Simulation summary

r2SCAN run on ordered Cs3CuSiTe3.5Se0.5 in Pm finished: modulus of elasticity in shear = 5 GPa, Young's modulus = 13 GPa
Boltzmann equation in r²SCAN run on wurtsalt ZnZrN2 in P3m1, temperature: 300 finished: directionally averaged lattice thermal conductivity κ_L at 300 K from the r2SCAN phonon BTE = 8.25 W m⁻¹ K⁻¹, lowest directional κ_L at 300 K (r2SCAN, phonon BTE) = 7.12 W m⁻¹ K⁻¹, ratio of largest to smallest principal lattice thermal conductivity at 300 K from the phonon Boltzmann equation at the r²SCAN level = 1.24, mean ratio of phonon line width to phonon frequency at 300 K (DFT-BTE, r2SCAN) = 3.41 %, relative coherence contribution to the lattice thermal conductivity at 300 K (BTE, r2SCAN) = 4.54 %
r2SCAN run on Nb2SiS in P-6m2, spin-orbit: if heavy finished: r2SCAN resistivity of a square wire of width 8 nm at 300 K, including any spin-orbit correction = 27.9 micro-ohm cm
an optimally tuned hybrid with spin-orbit coupling run on RuN3F2 in P-1 finished: calculated electronic band gap = 4.86 eV
r2SCAN run on Na2InIrS4 in P2/c finished: bulk modulus B = 62 GPa
HSE06 run on YCuZnAs2 in P3m1 finished: net spin moment = 0.00 μ_B/atom
r²SCAN+rVV10, from the Fermi surface run on Ba2CdTaO6 in Fm-3m finished: mean free-carrier plasma frequency ω_pl = 3.03 eV
r2SCAN run on NaMoO2 in P-1 finished: bulk modulus B = 162 GPa
r²SCANh, of the electrons alone, at long wavelengths run on Ga4Al2P4S3 in Cmc21 finished: Δn = 0.145, refractive index = 2.565
Meep, on r²SCAN+rVV10 with the gap of HSE06 run on Li3PSe4 in Pmn21 finished: wire-grid polarisation extinction ratio for 193 nm light = 25.0 dB, TM transmittance of the wire-grid polarizer at 193 nm = 33 %
r²SCAN+rVV10 run on Pb3Sb8S15 in C2/c finished: average effective mass of the heavier carrier = 1.44 m0
r2SCAN run on greenockite (CdS) finished: net spin moment = 0.00 μ_B/atom
r2SCAN run on PtSi2 in Cmce finished: formation enthalpy = -0.40 eV per atom
r²SCAN+U run on CuReO4 in P3121 finished: calculated electronic band gap = 2.19 eV
HSE06 run on LaPtSb in F-43m finished: calculated direct band gap = 0.78 eV
PBEsol run on SrCu2Ga(10-17) slab in R-3m finished: work function Φ = 3.23 eV